Computed values

Calculations on a surface O atom (bonded to 3 Mo, and to In of the adsorbate; 0.1 Å above the adsorbate-free surface's top heavy atom; one of 2 alike) beside the adsorbed product of the step InMe3 → InMe2* + Me* on (110) surface of molybdenum with a 2×1 superstructure of oxygen in threefold hollows at half-monolayer coverage (surface concentration Γ = 0.89 nm⁻²) with r2SCAN+rVV10 (remark: the product may have lower forms) yield a shortest bond length O-Mo of 2.08 Å, a longest bond length O-Mo of 2.16 Å and a bond length O-In (to the adsorbate) of 2.25 Å.